Calculated properties

At the PBE+U level, Mn4K2O9 (P4_2/m, No. 84) shows a magnetic moment per atom of 0.80 μB per atom.
At the r2SCAN level, SrSeS (Cc, No. 9) shows a lowest q = 0 optical phonon frequency ν_opt (minus sign if imaginary) of 63.03 1/cm.